Calculated properties

1. Si(100)-2×1 saturated with one OH and one H per dimer (OH groups aligned on one side of the row), band of the antisymmetric C-H stretch of CH3 bonded to N (the higher in wavenumber of 2 such; 2 modes per cell) at the reacting site after the step O-H* + Hf(NEtMe)4 → O-Hf(NEtMe)3* + HNEtMe, 1.2 nm² cell: PBEsol (remark: not checked against measurements; the product may have lower forms) infrared intensity (per cell, field normal to the surface) 0.6 km/mol
2. monoclinic Hf0.5Zr0.5O2 (P21/c) alloyed with Y and W at 6.25% and 3.12% of the metal sites, respectively, stress-free, one quasi-random Zr15Hf14Y2WO64 cell: HSE06 on r2SCAN+rVV10 geometries (remark: not checked against measurements) highest filled level relative to the polar Pca21 phase's (aligned at the anions) 0.01 eV, lowest empty level relative to the polar Pca21 phase's (aligned at the anions) -0.09 eV
3. dissociation of adsorbed AlH(CH3)2 into Al(CH3)2* and H* on the Al/Sc-terminated (111) surface of Al3Sc at a Cp precoverage of 3.0 nm⁻², 2.03 nm² cell: rev-vdW-DF2 (remark: this method missed its lab check on clean surfaces' barriers; the surface itself rearranges; may include a further rebuilding of the surface; the clean surface was searched harder than the layer; the clean surface's cell may differ in width) energy of the transition state less that on the clean surface, both relative to the gas 0.42 eV
4. an O vacancy near the interface of SiO2 on Si(110), 5.0 Å into the amorphous SiO2 from interface 1, total charge 0, reaction: Si-Si + a free H atom → Si• + H-Si, or a bridge of H: HISS (remark: one path at one site in one model; not checked against measurements) energy of the initial state relative to the neutral site alone and a free H atom 0.11 eV, energy of the transition state relative to the neutral site alone and a free H atom 1.56 eV, energy of the final state relative to the neutral site alone and a free H atom -1.48 eV
5. aqueous cleavage of the Si-O bond of Si(CH3)(OH)2-OSiH3 (a cluster model of a low-k organosilicate) by water (helped by F⁻), 3 further explicit waters, etchant at 1 mol/L, associative path: ωB97M-V/C-PCM//B3LYP-D4 (remark: this method missed its lab check) Gibbs energy of the intermediate relative to the separated reactants (adduct, 25 °C) 72.7 kJ/mol, Gibbs energy of the second transition state relative to the separated reactants (Si-O breaks and H transfer, 25 °C) 83.5 kJ/mol
6. cubic Y2O3, Si_Y-N_O associate, charge +3, spin 1/2, on the Y site with 6 O at a mean 2.28 Å, about C1 symmetry, nucleus: O with 4 Y at 2.22 to 2.35 Å, 3.12 Å from the atom with the most spin: r2SCAN on HSE06 geometries quadrupole coupling eQVzz/h of ¹⁷O 0.62 MHz, net spin on the atom (in its Voronoi cell) 0.007 electrons
7. interstitial H near the interface of SiO2 on relaxed Si0.75Ge0.25(001), 8.6 Å into the Si0.75Ge0.25 from interface 1, bonded to 2 Si at charge +1, bonded to 1 Si at charge -1: r2SCAN (remark: one site in one model; a metastable level in HSE06; its depth differs with its charge; the same calculation in HSE06 missed its lab check) transition level above valence band of Si0.75Ge0.25 (0/-1) 0.15 eV
8. amorphous InGaZnO4 (cooled at 270 K/ps), O atom (bonded to 2 In and 2 Zn; 3.38 Å from the defect) at an O vacancy holding one H (charge -1; as H on metal; the missing O was bonded to 1 In, 1 Ga and 2 Zn; nearest metals Ga at 1.7 Å, Zn at 1.9 Å, In at 2.1 Å, Zn at 2.2 Å and Zn at 3.4 Å): r2SCAN (remark: not checked against measurements; a learned potential made the glass; metals trap two of the electrons, and in HSE06 such forms are almost never as stable as charge +1; without the cell's charged background, about 0.2 eV higher per unit of positive charge; with the core hole its sign may differ) initial-state O 1s binding-energy shift (relative to its element's mean in the defect-free film) -0.51 eV, initial-state O 1s binding-energy shift (relative to the same atom without the defect) -0.05 eV
9. wurtzite ZnO, Va_O-Na_Zn associate, net spin 1 μB at charge 0 and 0 μB at charge -1: DD-r2SCAN + one-dimensional multiphonon theory with HSE06 coupling (remark: one charge is never the lowest (negative U); near or past the s-wave limit, so it only shows fast capture; such values missed their lab check badly, and real capture can be far faster) direct multiphonon capture cross-section at 300 K (electron capture at charge 0) 2e-13 cm²
10. amorphous Al2O3 with an orthorhombic Hf0.5Zr0.5O2(100) overlayer, Al atom (bonded to 6 O at 1.86 to 2.06 Å; bonded to the added O; 2.4 Å into the amorphous Al2O3 from the interface) at interstitial O (charge -2; 3.4 Å into the amorphous Al2O3 from the interface) in a stack: HSE06 (remark: one small model of the interface; the alloy is an ordered stand-in; includes a wider rearrangement of the stack; a lower structure may be missing) intrinsic-atomic-orbital (IAO) charge of Al (ground state) 1.28 e
11. Mo at the coincidence interface of Rh(111) with two sheets of graphene, one solute atom per 0.81 nm², matched at 13:16 surface cells, rotated by 13.9°, graphene strained by -1.6% and -1.6%: r2SCAN+rVV10 (remark: not checked against measurements; an idealized interface, with no sites tried inside the graphene; the host has moments that may be an artifact) free-surface segregation energy from a substitutional site in bulk Rh (negative if bound) (solute on the graphene fracture surface) 6.70 eV
12. LiTaO3 in R3c, LiNbO3-type structure, in tension along [10-11], other stresses relaxed: r2SCAN (remark: past the first instability in r2SCAN) true tensile stress (at 10% tensile strain) 13.7 GPa
13. a Si dangling bond (backed by three C) near the interface of nitrided SiO2 on the polar faces of 4H-SiC, 0.7 Å into the 4H-SiC from interface 1, the Si face, (0001), of 4H-SiC against nitrided SiO2, total charge -1, reaction: Si-H → bare Si + H in a nearby bond: r2SCAN (remark: one path at one site in one model; more than one step, with one saddle converged; the same calculation in HSE06 missed its lab check) energy of the transition state relative to the neutral passivated site alone and an electron at the conduction edge of 4H-SiC 4.37 eV
14. hydrolytic cleavage of the zinc–sulfur bond of the ZnS model compound Zn(OH)(H2O)2-SH by H3O⁺ in aqueous acid, 3 further explicit waters, etchant at 1 mol/L, hydrolysis: ωB97M-V/SMD//B3LYP-D4 (remark: this method missed its lab check; the metal has fewer neighbors than in many solids, so may react far more easily than its film; the metal may hold too few waters; ωB97M-V's barriers on metals are below measured ones) Gibbs energy barrier at 25 °C (largest rise from the reactants or any minimum reached first) 55.6 kJ/mol, log10 of the Eyring rate per bond in s⁻¹ (25 °C, 1 mol/L of etchant) 3.1
15. monoclinic Ga2O3, Zn_Ga-Li_Ga associate, charge 0, spin 1/2, on the Ga site with 4 O at a mean 1.84 Å and the Ga site with 4 O at a mean 1.84 Å, about C1 symmetry, nucleus: Zn with 4 O at 1.87 to 2.13 Å, part of the defect, 3.2 Å from the atom with the most spin: HSE06 (remark: the isotropic part lacks core polarization) principal ⁶⁷Zn hyperfine value (smallest in size) -7.76 MHz, principal ⁶⁷Zn hyperfine value (middle in size) -7.90 MHz, principal ⁶⁷Zn hyperfine value (largest in size) -9.29 MHz
16. an O vacancy with added N near the interface of amorphous SiO2 on monolayer MoS2, 1.8 Å into the amorphous SiO2 from interface 1: HISS (remark: one site in one model; not checked against measurements) passivation reaction energy (negative if exothermic) exchanging atoms with N2 molecules (Fermi level at mid-gap of monolayer MoS2) -0.63 eV, passivation reaction energy (negative if exothermic) from NH3, releasing 3/2 H2 (Fermi level at mid-gap of monolayer MoS2) 0.60 eV
17. α-quartz SiO2(10-10) with 7.6 vicinal silanols per nm², etch step (*O)3SiF + HCl(g) → (*O)2SiClF + *OH (HCl breaking the Si-O back bond), 1.31 nm² cell: HSE06-D3(BJ)//r2SCAN+rVV10 with a ωB97M-V cluster correction (remark: r2SCAN+rVV10 missed its lab check on barriers) activation barrier (from the adsorbed state) 2.17 eV, transition-state energy (relative to the separated reactants) 1.67 eV, reverse barrier 1.42 eV
18. Al1 Sb1 in F-43m, recoiling Al atom, bonded to 4 Sb, 144-atom cell at 0 K, kicked along [-1 1 0.2], 43° from pointing at a bonded neighbour, on a line that passes 0.6 Å from the Al atom 4.3 Å ahead: r2SCAN molecular dynamics farthest excursion of the struck atom (after a recoil of 6.91 eV) 3.34 Å, farthest excursion of the struck atom (after a recoil of 8.29 eV) 4.14 Å, farthest excursion of the struck atom (after a recoil of 9.09 eV) 5.69 Å, farthest excursion of the struck atom (after a recoil of 9.95 eV) 5.88 Å
19. Sc-doped m-ZrO2 (space group P21/c), 6.25 cat.% Sc, with 1.56% compensating and 3.12% uncompensated vacancies on the O sites, stress-free, one quasi-random Zr30Sc2O61 cell: LDA (remark: not checked against measurements) energy relative to the polar Pca21 phase -30.6 meV per formula unit
20. amorphous oxide with a metal composition of In:Ga:Zn = 2:3:1, Ga atom (bonded to 4 O; 2.86 Å from the defect) at an O vacancy holding one H (charge -1; as H on metal; the missing O was bonded to 2 In and 2 Ga; nearest metals In at 1.6 Å, In at 2.1 Å, Ga at 2.2 Å, Ga at 2.3 Å and Zn at 3.4 Å): r2SCAN (remark: not checked against measurements; a learned potential made the glass; metals trap two of the electrons, and in HSE06 such forms are almost never as stable as charge +1; without the cell's charged background, about 0.2 eV higher per unit of positive charge; with the core hole its sign may differ) initial-state Ga 1s binding-energy shift (relative to its element's mean in the defect-free film) -0.07 eV, initial-state Ga 1s binding-energy shift (relative to the same atom without the defect) -0.01 eV
21. SiH2I2(ads) → SiHI2(ads) + H(ads) on MoSi2(112) (tetragonal, Si termination, Br precoverage 6.5 nm⁻²), 1.24 nm² cell: harmonic transition-state theory on r2SCAN+rVV10//rev-vdW-DF2 (remark: the same calculation in rev-vdW-DF2 missed its lab check on clean surfaces' barriers; the surface itself rearranges; the layer rearranges into a higher form than its reference, and a lower one may exist; the layer has a lower arrangement that the search missed) log10 of the backward rate constant in s⁻¹ (300 °C, per site at unit coverages) 0.4
22. surface reaction SiBr3N(CH3)2_ads → SiBr2N(CH3)2_ads + Br_ads on C54-type TiSi2(131) terminated by both Si and Ti atoms (axis convention a < b < c): optB88-vdW//rev-vdW-DF2 (remark: the same calculation in rev-vdW-DF2 missed its lab check; no saddle was found on the path) energy of the proposed path's top above the adsorbed reactant 0.07 eV, energy of the proposed path's top relative to the gas-phase reactant -1.42 eV
23. Sn_Ga-F complex near the a-HfO2/a-InGaZnO4 interface, 2.9 Å into the amorphous InGaZnO4 from interface 1: HISS (remark: one site in one model; its depth differs with its charge; not checked against measurements) binding energy (positive if bound) relative to a free F atom (Fermi level at the VBM of amorphous InGaZnO4) 1.05 eV, binding energy (positive if bound) relative to a free F atom (Fermi level at mid-gap of amorphous InGaZnO4) 2.83 eV, binding energy (positive if bound) relative to a free F atom (Fermi level at the CBM of amorphous InGaZnO4) 4.60 eV
24. elementary step COOH* → CO2* + H* on the Al/Cu-terminated θ-CuAl2(101) surface: rev-vdW-DF2 O-H distance in the transition state (breaking bond) 1.45 Å, magnitude of the transition state's imaginary frequency (rigid slab) 1237 cm-1, net Bader charge on the adsorbate in the transition state -1.33 e, zero-point correction to the forward barrier -0.21 eV
25. Mo5 Si3 in I4/mcm, W5Si3-type structure, in tension along [001], other stresses relaxed: r2SCAN (remark: past the first instability in r2SCAN) strain energy (at 10% tensile strain) 114.8 meV/atom, strain energy (at 12.5% tensile strain) 164.9 meV/atom, strain energy (at 15% tensile strain) 217.6 meV/atom, strain energy (at 17.5% tensile strain) 271.9 meV/atom, strain energy (at 20% tensile strain) 327.5 meV/atom, strain energy (at 22.5% tensile strain) 384.1 meV/atom
26. the reaction Al(N(CH3)2)2(Cp)* → Al(N(CH3)2)2* + (Cp)* on Al-terminated NiAl(100): optB88-vdW//rev-vdW-DF2 (remark: the same calculation in rev-vdW-DF2 missed its lab check; an adsorbate's ring lies on the surface, and has nearly left its metal) activation barrier from the adsorbed reactant 1.11 eV
27. N1 Ti1 in Fm-3m, interstitial vanadium diffusion: RPBE on r2SCAN geometries (remark: not checked against measurements) migration barrier (in all three dimensions) 0.32 eV, solution energy at the highest saddle (against bulk V) 7.92 eV
28. gaseous Ir(C5Me5), name: (pentamethylcyclopentadienyl)iridium: binary-encounter-Bethe (BEB) theory on G0W0 levels//ωB97X-D3(BJ) (remark: not checked against measurements; a ground state's spin is unsure) total electron-impact ionization cross section at 50 eV 35.7 Å², total electron-impact ionization cross section at 70 eV 36.8 Å², total electron-impact ionization cross section at 100 eV 35.3 Å², total electron-impact ionization cross section at 200 eV 27.5 Å², total electron-impact ionization cross section at 500 eV 15.9 Å², total electron-impact ionization cross section at 1000 eV 9.59 Å²
29. Al7 In1 N8 in Cm, Li_In defect, an ordered alloy, with the pure elements as reservoirs: r2SCAN with HSE06 band edges (remark: an unsure finite-size correction; not checked against measurements) formation energy with Fermi level in mid gap 1.14 eV, most stable charge with Fermi level in mid gap -2 e
30. bare GaSb(110), etch step NF3(g) → F (on 1 Ga) + NF2 (on 1 Sb) (NF3 breaking its N-F bond), 1.58 nm² cell: r2SCAN+rVV10 zero-point correction to the activation barrier (from the adsorbed state) -0.03 eV, zero-point correction to the transition-state energy (relative to the separated reactants) -0.02 eV, zero-point correction to the adsorption energy before reaction 0.01 eV, zero-point correction to the reaction energy (from the separated reactants to the product) -0.02 eV
31. Mg1 Se8 Zn7 in F-43m, Ge_Mg defect, an ordered alloy: DD-RSH-CAM zero phonon line (hole capture at charge +1) 1.68 eV, relaxation energy (hole capture at charge +1) 0.62 eV, mean phonon energy (hole capture at charge +1) 23 meV, lower bound on the Huang Rhys factor (hole capture at charge +1) 27.0, classical barrier to nonradiative capture (hole capture at charge +1) 0.46 eV, emission peak if radiative (hole capture at charge +1) 1.06 eV
32. Ru1 Si1 in Pm-3m, Sb_i diffusion: r2SCAN magnetic moment of Sb (at the transition state) 0 μB, relaxation volume (at the transition state) 39.6 Å³, shortest Sb-Si distance (at the transition state) 2.33 Å, shortest Sb-Ru distance (at the transition state) 2.41 Å